DFT results

formula  symmetry  functional  result
CoHf2Ni6  No. 12  HISS  net spin moment 0.44 μ_B/atom
Hf3InTi2  No. 65  PBEsol  lowest ω_opt(Γ) (< 0 if imaginary) 97.26 1/cm
ordered GeMgSe0.5STe0.5  No. 8  PBEsol  hole conductivity effective mass (directional harmonic mean) 0.229 mₑ; median of the energy distribution of optical transitions 2.680 eV; energy relative to the composition-weighted average of Ge2Mg2S3Te and Ge2Mg2Se3Te in their Cm forms 0.806 meV per atom
CaMgSe2  Amm2  PBEsol  average electron effective mass 0.25 mₑ